4H-NbSe2 (P-6m2); HISS; density of states within about 0.4 eV of the Fermi level: 0.605 states/eV per atom
Ru$_2$Si(010) surface (#62), 4.0 Å thick; BEEF-vdW; density of states within about 0.2 eV of the Fermi level: 0.853 states/eV per atom